According to RPBE//rev-vdW-DF2, the elementary step WOCl₃* + * → WCl₃* + O* on tetragonal WSi₂(112) with Si termination (remark: the surface itself rearranges; the saddle has no imaginary mode on a rigid slab; further bonds break past the saddle) has a transition-state energy relative to the adsorbed reactant of 0.21 eV.
At the r²SCAN+rVV10 level, a C atom (bonded to H, 2 C and Ru; one of 5 alike) of intact adsorbed RuCpEt(CO)2 on O-covered Mo(110) (0.50 ML, threefold sites, 2×1) (coverage 0.89 per nm²) shows a C–H bond length of 1.08 Å, a lower end of the C–C bond-length range of 1.42 Å, a largest bonded C–C distance of 1.43 Å, a C–Ru bond length of 2.31 Å and a z − z(top heavy atom of the adsorbate-free surface) of 3.5 Å.
According to r²SCAN+rVV10, the polar Pca2₁ phase of HfO₂ with 3.12 cat.% Y and 3.12 cat.% Ta (stress-free, one quasi-random Hf30YTaO64 cell) has a cell volume per cation of 33.21 Å^3 and an average polar anion displacement relative to the fluorite structure of 0.286 Å.
According to ωB97M-V//PBE0-D3(BJ), the gas-phase reaction Pt(CH2CHCH2)2 → Pt(CH2CHCH2) + CH2CHCH2 (remark: not checked against measurements) has a ΔHr(T = 298 K) of 396.2 kJ/mol.
According to r²SCAN on r²SCAN+rVV10 geometries, a surface Ru atom (bonded to 6 Al and 4 Ru, and to O and Ru of the adsorbate; 0.1 Å below the adsorbate-free surface's top heavy atom; one of 2 alike) beside reacted RuO4 (split into O2Ru (on Al and Ru) and 2 × O (on Al and Ru)) on bare RuAl (110) substrate (coverage 1.00 per nm²) (remark: other products may be lower) has an initial-state Bader charge of Ru (no core hole) of -1.37 e, a Ru Bader charge (core-hole state, incl. hole charge) of -1.35 e and a range (max − min) of Ru 3d5/2 shifts over like atoms in the initial-state approximation of 0.18 eV.
At the rev-vdW-DF2 on r²SCAN+rVV10 geometries level, the reaction Si-O + HCl → Si-Cl + H-O of one molecule with one Si-O bond in amorphous SiO2 (lowest found in a search over such bonds) (remark: barely checked against measurements; a learned potential made the glass; probably about 0.2 eV too low, to judge by coupled cluster on molecules; a higher saddle may lie on the way) shows an ETS (vs. free gas + empty glass) of 0.58 eV.
At the PBE0-D3(BJ)//ωB97X-D3(BJ) level, the reaction ReOCl(g) + e⁻ → ReO(g) + Cl⁻(g) (remark: not checked against measurements; a ground state's spin is unsure; lacks the spin-orbit correction) shows a thermodynamic threshold (T = 0 K) of 1.16 eV.
At the r²SCAN+rVV10 level, antipolar o-HfO₂ (Pbca) with 3.12% Ba cation substitution compensated by 1.56% vacancies on the O sublattice (clamped to the polar phase's (001) plane at -1% biaxial strain, in its own lowest orientation, one quasi-random Hf31BaO63 cell) shows an average Bader charge of Ba of 1.53 e, an average Bader charge of Hf of 2.72 e and an average Bader charge of O of -1.36 e.
At the LDA level, a superlattice of alternating rutile TiO₂ and SnO₂ layers in the (001) orientation (5 and 1 cation planes in turn, stress-free, space group Cmcm, the ideal rutile cell's axes a ≤ b) (remark: the same calculation in PBEsol on the r2SCAN+rVV10 structure missed its lab check; the rutile cell can't hold a distortion that may lower it) shows an optical dielectric constant ε_opt (E ∥ a) of 6.74, a high-frequency dielectric constant along b of 6.74 and a high-frequency dielectric constant along c of 7.83.
At the HSE06 on r²SCAN geometries (VASP) level, one Hf atom replacing one Si atom at the (5,3)-type triple Shockley SF on (0001) in carborundum (SiC) in P6₃mc (4H polytype, Zhdanov numbers counted towards the Si face, charge 0) (remark: not checked against measurements) shows a ΔE_seg = E(site nearest fault plane) − E(bulk cubic site) of 0.194 eV and a segregation energy E_seg from the bulk cubic (k) site to the most favourable site near the fault (negative for binding) of 0.013 eV.
According to HSE06, N on O's site next to interstitial H in cubic Y2O3 in Ia-3 (in its lowest form at each charge) (remark: the pair may not be bound; the supercell may bias an open shell's anisotropy; not checked against measurements) has a lowest eigenvalue of the elastic dipole tensor in charge state +3, with the Fermi level at the VBM (positive for lattice expansion) of 4.4 eV, an elastic dipole tensor, middle principal component, q = +3, EF at VBM, positive if the defect expands the lattice of 9.6 eV and a largest principal value of the elastic dipole tensor in charge state +3 with the Fermi level at the VBM (positive for lattice expansion) of 14.6 eV.
At the r2SCAN level, a Zn atom (bonded to 4 O; 2.99 Å from the defect) at interstitial H (charge -1; as a hydroxyl; nearest metals Zn at 2.3 Å, Zn at 2.5 Å, Zn at 2.6 Å, In at 2.7 Å and Zn at 3.0 Å) in In-Zn-O in the amorphous phase (In:Zn at. ratio 1:3) (remark: not checked against measurements; a learned potential made the glass; it may ionize in a larger cell; metals trap two of the electrons, and in HSE06 such forms are almost never as stable as charge +1; without the cell's charged background, about 0.2 eV higher per unit of positive charge; with the core hole its sign may differ) shows an initial-state Zn 1s binding energy relative to the average for zinc in the defect-free film of -0.05 eV and a Zn 1s binding energy shift without final-state effects, relative to the same atom in the absence of the defect of -0.02 eV.
According to LDA on r²SCAN+rVV10 geometries, a freestanding (100)-oriented tetragonal ZrO₂ (P42/nmc) thin film with a thickness of 8 cation layers (indexed on a 3.6 × 3.6 × 5.2 Å cell, with 1 × (O added as a peroxide) on each face per 37 Å² cell) (remark: not checked against measurements; it may have no barrier to the lower form; only metastable) has a surface energy (mean of both faces, relative to the crystal and free O2 at 0 K) of 1.55 J/m2, a ΔE vs. bulk m-phase (P21/c) and free O₂ at 0 K of 508.3 meV per cation and an abs. face-to-face vacuum-level offset of 0.00 eV.
At the RPBE ΔSCF on r²SCAN+rVV10 geometries level, an F atom (bonded to Ta; one of 4 alike) of intact adsorbed TaF5 on Ru(0001), with a quarter layer of O in hcp hollows (2×2) (coverage 0.99 per nm²) (remark: not checked against measurements) shows a F 1s core-electron binding energy (CEBE) shift vs. isolated TaF₅ (F attached to Ta, 1.84 Å from the adjacent heavy atom), with the work function of the surface without adsorbate added of -3.73 eV.
According to ωB97M-V//ωB97X-D3(BJ), gaseous RhFCl (name: chlorofluororhodium) has a weight of Rh-centered 4d orbitals in the relaxed anion's excess-electron orbital of 58 %, a weight of Rh-centered 5s orbitals in the relaxed anion's excess-electron orbital of 31 %, a weight of F-centered 2p orbitals in the relaxed anion's excess-electron orbital of 5 %, a weight of Cl-centered 3p orbitals in the relaxed anion's excess-electron orbital of 4 % and an rms radius of the added electron's orbital at the anion equilibrium geometry of 1.5 Å.
At the LDA on r²SCAN+rVV10 geometries level, the 180° DW on (21-30) in wurtzite-type Al₀.₅₀₀Ga₀.₅₀₀N (an IDB* with a kink every 2½ cells, whose step moves those kinks, one random arrangement of 216 sites) (remark: not checked against measurements) shows a γDW of 350 mJ/m².
According to r²SCAN on HSE06 geometries, a vacancy of N next to a vacancy of Si in Si2N2O in Cmc21 (charge +1, spin 1, about C1 symmetry, nucleus: O with 2 Si at 1.62 to 1.63 Å, 2.62 Å from the atom with the most spin) (remark: in a test radical the isotropic part was over 25% off the all-electron value) has an isotropic part of the ¹⁷O hyperfine tensor of -4.11 MHz and an anisotropic part b of the ¹⁷O hyperfine interaction (A∥ = a_iso + 2b) of -4.38 MHz.
At the r2SCAN level, polar orthorhombic (Pca21) Hf0.5Zr0.5O2 with Ca on 3.12% of the cation sites and compensating vacancies on 1.56% of the O sites (clamped to the polar phase's (001) plane at +1% biaxial strain, in its own lowest orientation, one quasi-random Zr16Hf15CaO63 cell) (remark: not checked against measurements) shows a shortest lattice parameter of the pseudocubic cell of 5.035 Å, a middle pseudocubic lattice parameter of 5.106 Å and a longest pseudocubic lattice parameter of 5.322 Å.
According to RPBE//rev-vdW-DF2, the reaction TiBr4* + SiCl3* → TiBr3* + SiBrCl3* on Si-terminated TiSi(210) (axes b < c < a) (remark: close to its periodic image, so may depend on the cell's size; a lower path, on which other bonds change too, may exist; the barrier may be too low, as DFT didn't follow the whole path) has an activation energy relative to the separately adsorbed reactants of 2.07 eV.
According to r²SCAN-D4/SMD//B3LYP-D4, the aqueous cleavage of the Si-H bond of Si-H on the dimer of a nine-atom cage cut from Si(100) and capped with H (a cluster model of silicon) by OH⁻ (3 further explicit waters, etchant at 1 mol/L, associative path) (remark: this method missed its lab check; the change with temperature is unreliable) has a log10 k (Eyring, per bond, k in s⁻¹, 80 °C, 1 M etchant) of 1.5.
According to binary-encounter-Bethe (BEB) theory on Hartree-Fock orbitals with an ωB97M-V threshold, gaseous SbOF3 (name: trifluorooxoantimony) (remark: not checked against measurements) has a ⟨σ_ion v⟩ for Maxwellian electrons at kT_e = 2 eV of 4.5e-17 m³/s, a ⟨σ_ion v⟩ for Maxwellian electrons at kT_e = 3 eV of 5.1e-16 m³/s, a ⟨σ_ion v⟩ for Maxwellian electrons at kT_e = 5 eV of 4.5e-15 m³/s and a ⟨σ_ion v⟩ for Maxwellian electrons at kT_e = 10 eV of 3.2e-14 m³/s.
According to rev-vdW-DF2, PF₃ adsorbed on Ni-terminated δ-Ni₂Si(100) (axes b < a < c) (1.05 nm² cell) (remark: not checked against measurements) has an average E_ads at 1.0 adsorbates/nm², negative for exothermic adsorption of -1.64 eV, an average E_ads at 1.9 adsorbates/nm², negative for exothermic adsorption of -1.64 eV, an average E_ads at 2.9 adsorbates/nm², negative for exothermic adsorption of -1.63 eV, an average E_ads at 3.8 adsorbates/nm², negative for exothermic adsorption of -1.59 eV, an average E_ads at 4.8 adsorbates/nm², negative for exothermic adsorption of -1.45 eV and an average E_ads at 5.7 adsorbates/nm², negative for exothermic adsorption of -1.30 eV.
According to PBE0-D3(BJ)//ωB97X-D3(BJ), the gas-phase ion-pair formation e⁻ + Nb(NtBu)Br3 → Nb(NtBu)Br2⁺ + Br⁻ + e⁻ (remark: not checked against measurements) has a thermodynamic threshold (T = 0 K) of 8.10 eV.
According to r²SCAN with semicore states, an In atom (bonded to 6 O at 2.08 to 2.33 Å) in amorphous In-Ga-Zn oxide (In:Ga:Zn = 10:1:1) (defect-free, quenched sample 1) (remark: such values missed their lab check, which had only other elements; a learned potential made the glass) has an indium-115 quadrupolar coupling C_Q of -255 MHz.
At the r²SCAN+rVV10 level, vacancy-compensated monoclinic P21/c ZrO₂ (12.5 cation% Al, 3.12% of O sites vacant) with the dopants in successively filled adjacent cation layers perpendicular to [010] of the polar phase (stress-free, Zr28Al4O62 cell) (remark: the monoclinic phase is strongly distorted) shows an average Bader charge of Al of 2.59 e, an average Bader charge of Zr of 2.68 e and an average Bader charge of O of -1.38 e.
At the ωB97X-D3(BJ) level, the transition state (TS) of H₂O(g) + Si(CH₃)(OSiH₃)₃(g) → CH₄(g) + Si(OH)(OSiH₃)₃(g) (singlet path; second reactant: a molecular model of a methyl; surface modeled: a low-k organosilicate) shows a forming Si–O bond length of 1.87 Å and a Mayer's bond order for the nascent silicon-oxygen bond of 0.79.
According to HSE06, the N(O)–N(O) center in corundum (aluminum(III) oxide) (charge -1, spin 1/2, about C1 symmetry, nucleus: N with 4 Al at 1.87 to 1.99 Å, part of the defect and with the most spin) has an integrated p spin density inside the atomic PAW sphere of 0.420 electrons.
According to PBEsol ΔSCF on r²SCAN+rVV10 geometries, a surface Ir atom (bonded to 9 Ir, and to N of the adsorbate; 1.2 Å below the adsorbate-free surface's top heavy atom) beside intact adsorbed benzotriazole on Ir(111), with a quarter layer of O in fcc hollows (2×2) (coverage 0.98 per nm²) (remark: its lab check passed, but had no case like this) has an Ir 4f7/2 BE (vs. EF, one-point calibration to experiment) of 60.63 eV and an Ir 4f7/2 chemical shift referenced to the substrate's own Ir 4f7/2 line of -0.17 eV.
According to B2GP-PLYP-D3(BJ)//ωB97X-D3(BJ), dissociative electron attachment to gas-phase InBr₂ yielding InBr⁻ + Br (remark: not checked against measurements) has a thermodynamic threshold (T = 0 K) of 0.89 eV.
At the LAK ΔSCF on r²SCAN geometries level, an O atom (neighbours Ga at 1.82 Å (which has 4 O), Zn at 1.92 Å (4 O), In at 2.15 Å (4 O); 2.68 Å from the defect) at an O vacancy (charge +2; the missing O was bonded to 2 Ga and 1 Zn; nearest metals Zn at 2.6 Å, Ga at 3.0 Å, Zn at 3.1 Å, Ga at 3.1 Å and In at 3.1 Å) in amorphous In-Ga-Zn oxide (In:Ga:Zn = 1:1:4) (remark: not checked against measurements; a learned potential made the glass; includes a lasting rearrangement of the glass; without the cell's charged background, about 0.2 eV higher per unit of positive charge) shows an O 1s core-level binding energy shift relative to the O average in the defect-free film of 0.23 eV.
At the HSE06 level, substitutional N at the O site in a-InGaZnO with In:Ga:Zn = 1:2:1 (at an O site originally bonded to Ga at 1.88 Å, Ga at 1.93 Å, Ga at 1.98 Å) (remark: a learned potential made the glass; not checked against measurements, and a related check on crystals missed; one site in one model; includes a lasting rearrangement of the glass) shows an energy of reaction of ½N₂ with the oxygen vacancy of charge 0 to give a filled site of charge -1 (Fermi level at the bottom of the conduction band, negative if energetically favourable) of -0.49 eV and an energy of reaction of ½N₂ with the oxygen vacancy of charge +2 to give a filled site of charge -1 (Fermi level at the bottom of the conduction band, negative if energetically favourable) of 0.02 eV.
According to PBEsol at r²SCAN's lattice, the C(O)–Ca(Hf) center in monoclinic hafnium(IV) oxide (charge +2, at a 3-fold site of O, C1 symmetry, local vibrational mode: the 2nd highest of 2, mainly a stretch of O-C) (remark: its lab check passed, but had no case like this) has an ω_harm of 1129 cm^-1.